## C interstitial near the SiO2/4H-SiC(1-100) interface, amorphous SiO2 side of interface 2, depth 5.1 Å, bound to 1 O and 1 Si in the +2 charge state, 1 O and 2 Si in the -2 state
HISS results
remark: one site in one model; shallow levels aren't counted; includes a wider rearrangement of the stack; the defect moves or rebonds away from this site
stable charge with the Fermi level at the VBM of 4H-SiC: 2 e
stable charge with the Fermi level at the CBM of 4H-SiC: 0.00 e